DFT results

DD-PBE0 on HSE06 geometries run on wurtzite gallium nitride, complex of magnesium replacing gallium and cadmium replacing gallium, charge 0, spin 1, about Cs symmetry, nucleus: Ga with 4 N at 1.90 to 1.95 Å, 3.98 Å from the atom with the most spin, mean of 2 alike finished: nuclear quadrupole coupling constant (NQCC) of gallium-69 = 15.5 MHz, spin-up minus spin-down electron count in the atom's Voronoi cell = -0.004 electrons